Calculated properties

## CaMgSiO$_4$ olivine
HSE results
theoretical least direct gap: 6.53 eV

## AsPO4 (Pnma)
HSE06+D3 results
theoretical least direct gap: 6.59 eV
density: 3.78 g/cm³
energy above competing phases: -85 meV/atom